transition-state theory on r2SCAN+rVV10 gives the reaction [C5H7O2]* + HfCp2Me2 → Me* + [C5H7O2]Hf(C5H5)2Me* (HfCp2Me2 = bis(cyclopentadienyl)dimethylhafnium) at a full inhibitor layer of acetylacetone (enol) (bound by Hacac → C5H7O2* + ½ H2; 2.5 per nm²) on clean Ru(0001) surface (lateral cell area 1.57 nm², under 10 Pa of gas) (remark: not checked against measurements; other bonds change too; with estimated vibrations) an Arrhenius activation energy of the surface reaction starting from the adsorbed state at 250 °C of 0.72 eV, a log10 of the prefactor of the reaction from the adsorbed state in s⁻¹ at 250 °C of 10.6, a log10[k(250 °C)/s⁻¹] for the adsorbed precursor state reacting of 3.6, a log10 of the reverse rate constant in s⁻¹ at 250 °C of -3.2 and a log10 of the reactive sticking probability at 250 °C of -6.2.

transition-state theory on optB88-vdW//r2SCAN+rVV10 gives the reaction [C6H6N]* + Hf(MeCp)2Me(OMe) → Me* + [C6H6N]Hf(MeCp)2(OMe) (Hf(MeCp)2Me(OMe) = methoxo(methyl)bis(methylcyclopentadienyl)hafnium) at a full inhibitor layer of aniline (bound by aniline → C6H6N* + ½ H2; 5.4 per nm²), less one molecule per cell, on bare Cu(111) (1.48 nm² cell, gas at 10 Pa) (remark: not checked against measurements; a surface atom is drawn up, over an unknown barrier; from a constrained structure, not a true saddle; the top may be a constrained point on the way into the layer; with estimated vibrations) an Arrhenius activation energy of the surface reaction starting from the adsorbed state at 250 °C of 1.93 eV, a log10[k(250 °C)/s⁻¹] for the adsorbed precursor state reacting of -7.0, a log10 of the reverse rate constant in s⁻¹ at 250 °C of 4.5 and a log10 of the reactive sticking probability at 250 °C of -18.8.